| Compound | Functional | Density of states within about 0.4 eV of the Fermi energy [states/eV per atom] |
|---|---|---|
| A15 Ti$_{3}$Ir | PBE | 1.328 |